DFT results

crystal; system; method; remark; result
amorphous HfO2 with 6.7 F per nm²; "surface O atom (bonded to O and 3 Hf; 3.6 Å below the adsorbate-free surface's top heavy atom; one of 2 alike) beside reacted XeF2 (split into Xe (with no bond to the surface) and 2 × F (on Hf)), coverage 0.84 per nm²"; r2SCAN ΔSCF on r2SCAN+rVV10 geometries; "its lab check passed, but had no case like this; one small patch, and a learned potential made the glass; the surface is metastable, as it has a lower form; other products may be lower"; initial-state contribution to the substrate-referenced oxygen 1s binding-energy shift 2.67 eV
hydroxylated β-Ga2O3(010) surface with 5.8 terminal and 5.8 bridging OH groups per nm²; "surface O atom (bonded to Ga, and to Mo of the adsorbate; 1.7 Å below the adsorbate-free surface's top heavy atom) beside intact adsorbed MoF6, at a coverage of 0.73/nm²"; r2SCAN ΔSCF on r2SCAN+rVV10 geometries; "its lab check passed, but had no case like this; at best metastable, as a reacted form is lower; a bond of the surface opens"; initial-state contribution to the substrate-referenced oxygen 1s binding-energy shift 1.93 eV
quartz-type germanium oxide; nearest-neighbor Y_Ge–Y_Ge pair, charge 0, atom: O with 1 O at 1.47 Å, 1 Ge at 1.81 Å and 1 Y at 2.52 Å, part of the defect; r2SCAN ΔSCF; such values missed their lab check; initial-state contribution to the O 1s core-level shift relative to the perfect crystal 1.83 eV
Al2O3/Al0.25Ga0.75N(0001) interface; "O atom (bonded to 2 Al at 1.82 to 1.83 Å and 1 Ga at 1.95 Å; 2.5 Å from the defect's centre; 1.0 Å into the amorphous Al2O3 from the interface at the Ga face (0001) of Al0.25Ga0.75N) at an O vacancy (charge +1; spin moment 1 μB; 3.0 Å into the amorphous Al2O3 from the interface at the Ga face (0001) of Al0.25Ga0.75N) in a stack"; PBEsol ΔSCF on HSE06 geometries; "atoms' shifts narrowly missed their lab check; one small model of the interface; the glass has partly ordered"; "ΔE_init(O 1s) relative to the mean binding energy inside defect-free a-Al2O3 0.56 eV; O 1s CLS, screening part (ref. mean line inside defect-free a-Al2O3) -0.68 eV"
pristine hexagonal La2O3(0001); "surface O atom (bonded to 4 La; 0.9 Å below the adsorbate-free surface's top heavy atom) beside reacted HCl (split into Cl (on La) and H (on O)), at a coverage of 0.83/nm²"; r2SCAN ΔSCF on r2SCAN+rVV10 geometries; "its lab check passed, but had no case like this; the substrate's O line converged slowly; other products may be lower"; initial-state contribution to the substrate-referenced oxygen 1s binding-energy shift -0.27 eV
(0001)-oriented wurtzite-phase ZnO, surface-hydroxylated to 5.6 bridging OH groups/nm²; "surface O atom (bonded to H and 2 Zn; accepting an H bond from O; 0.1 Å above the adsorbate-free surface's top heavy atom; one of 2 alike) beside intact adsorbed HfCp(NMe2)3, at a coverage of 0.92/nm²"; r2SCAN ΔSCF on r2SCAN+rVV10 geometries; "its lab check passed, but had no case like this; the slab has an unscreened polarization field; partly dissociated, with a bond stretched by over 18%; the slab's own field lowers the top's lines by roughly 0.2 eV against the substrate's; a bond of the surface opens"; initial-state contribution to the substrate-referenced oxygen 1s binding-energy shift 0.15 eV
GeO2/Ge(001) (model 2); "O atom (bonded to 2 Ge at 1.75 Å with an angle of 123°; 3.7 Å from the defect's centre; 1.8 Å into the amorphous GeO2 from the interface) at a Ge dangling bond (backed by three Ge) (charge 0; spin moment 1 μB; at the interface) in a stack"; PBEsol ΔSCF on HSE06 geometries; "atoms' shifts narrowly missed their lab check; one small model of the interface"; "ΔE_init(O 1s) relative to the mean binding energy inside defect-free a-GeO2 -0.15 eV; O 1s CLS, screening part (ref. mean line inside defect-free a-GeO2) -0.55 eV"
(101) surface of α-cristobalite SiO2 with a single-silanol density of 4.9 nm⁻²; "O atom (in C4H10GaO3; bonded to C and O) of the adsorbed product of the step O-GaEt2* + O3 → O-GaEt(CH2CH2-OOOH)* (earlier: GaEt3 binds at O-H and loses Et as C2H6), at a coverage of 0.61/nm²"; r2SCAN ΔSCF on r2SCAN+rVV10 geometries; "not checked against measurements; the product may have lower forms"; initial-state (IS) contribution to the O 1s core-electron binding energy (CEBE) shift from O bound to another O atom in gaseous O3 -1.26 eV
(100)-oriented Si0.5Ge0.5 in the 2×1 dimer reconstruction with one chemisorbed Cl at every dimer atom; "O atom (bonded to O, and to Si of the surface; O-O 1.51 Å, O-surface Si 1.76 Å) of intact adsorbed O2, at a coverage of 0.82/nm²"; r2SCAN ΔSCF on r2SCAN+rVV10 geometries; "not checked against measurements; one random arrangement of the alloy; at best metastable, as a reacted form is lower; a bond of the surface opens"; O 1s initial-state shift vs. O bound to 2 H in H2O(g) 2.49 eV
amorphous Al2O3 on amorphous In3GaZn2O8; "O atom (bonded to 2 Ga at 1.81 to 1.91 Å and 1 Zn at 1.94 Å; 2.7 Å from the defect's centre; 2.3 Å into the amorphous In3GaZn2O8 from the interface) at an O vacancy with added NH (charge +3; spin moment 1 μB; 1.0 Å into the amorphous In3GaZn2O8 from the interface) in a stack"; PBEsol ΔSCF on HSE06 geometries; "atoms' shifts narrowly missed their lab check; one small model of the interface; includes a wider rearrangement of the stack; atoms move off their sites"; "ΔE_init(O 1s) relative to the mean binding energy inside defect-free a-In3GaZn2O8 0.33 eV; O 1s CLS, screening part (ref. mean line inside defect-free a-In3GaZn2O8) 0.36 eV"
amorphous SiO2 film on amorphous InGaZnO4; "O atom (bonded to 1 Si at 1.63 Å and 2 In at 2.10 to 2.47 Å; 2.9 Å from the defect's centre; 1.5 Å into the amorphous InGaZnO4 from the interface) at an O vacancy with added N (charge 0; spin moment 1 μB; 1.3 Å into the amorphous InGaZnO4 from the interface) in a stack"; PBEsol ΔSCF on HSE06 geometries; "atoms' shifts narrowly missed their lab check; one small model of the interface"; "ΔE_init(O 1s) relative to the mean binding energy inside defect-free a-InGaZnO4 -0.96 eV; O 1s CLS, screening part (ref. mean line inside defect-free a-InGaZnO4) 0.47 eV"
fluorinated bixbyite Y2O3(111), with 3.1 bridging F per nm²; "O atom (in ClMoO2; bonded to Mo) of reacted MoO2Cl2 (split into ClMoO2 (on O and Y) and Cl (on Y)), coverage 0.52 per nm²"; r2SCAN ΔSCF on r2SCAN+rVV10 geometries; "not checked against measurements; other products may be lower"; O 1s binding-energy shift excluding final-state relaxation, relative to O bound to Mo in gaseous MoO2Cl2 -0.89 eV
SiO2 on Si(001); "O atom (bonded to 2 Si at 1.60 to 1.63 Å with an angle of 158°; 3.5 Å from the defect's centre; 1.0 Å into the Si from the interface) at a Si dangling bond (backed by three Si, a model of the Pb1 centre) with added O (charge 0; spin moment 1 μB; 0.6 Å into the Si from the interface) in a stack"; PBEsol ΔSCF on HSE06 geometries; "atoms' shifts narrowly missed their lab check; one small model of the interface; the defect has rebonded away from its first site"; "O 1s initial-state shift referenced to the same atom without the defect 0.02 eV; core-hole screening contribution to the O 1s shift with respect to the same atom in the absence of the defect -0.05 eV"
hydroxyl-covered (0001) face of alpha-Al2O3 bearing 15.3 bridged OH groups per square nanometre; "O atom (in CH3AlClO3; bonded to H and O; accepting an H bond from O, donating an H bond to Cl) of the adsorbed product of the step O-AlMeCl* + O3 → O-AlCl(CH2-OOOH)* (earlier: AlMe2Cl monomer binds at O-H and loses Me as CH4), at a coverage of 0.73/nm²"; r2SCAN ΔSCF on r2SCAN+rVV10 geometries; "not checked against measurements; the product may have lower forms"; initial-state (IS) contribution to the O 1s core-electron binding energy (CEBE) shift from O bound to another O atom in gaseous O3 -2.69 eV